* amorphous porous organosilicate (SiCOH) with a 2:3 molar ratio of methyl groups to silicon (Si27C18O45H54 structural model), reaction Si-O + NH3 → Si-NH2 + H-O of one molecule with one Si-O bond, at one 1.64 Å bond picked for a low transition state, with the attacked Si bonded to 3 O and 1 C, and the leaving O to 2 Si at an angle of 128° to the bond: rev-vdW-DF2 on r²SCAN+rVV10 geometries (remark: not checked against measurements; the glass is a bond-switching model) reactant complex energy with respect to the isolated molecule and the empty glass -0.08 eV
* hydrogenated amorphous silicon carbon nitride (SiCN:H) with 39 at.% H (model composition Si36N22C28H54), reaction Si-CH3 + CH3OH → Si-OCH3 + CH4 of one molecule with one Si-CH3 bond, at one 1.86 Å bond picked as typical, with the attacked Si bonded to 3 N and 1 C, and the leaving C to 3 H and 1 Si at angles of 109°, 112° and 113° to the bond: r²SCAN+rVV10 (remark: not checked against measurements; the glass is a bond-switching model) reactant complex energy with respect to the isolated molecule and the empty glass -0.60 eV